First-principles data

Formula & Symmetry & Theory & Result \\
\hline
SrFeSiO₄ & I4̄ & r²SCAN+rVV10 & D_calc 4.11 g/cc; crystal binding energy relative to isolated atoms 5.96 eV atom⁻¹ \\
elpasolite K2LiScF6 & Fm-3m & r²SCAN+rVV10 & magnetization M 0.0 μB per atom \\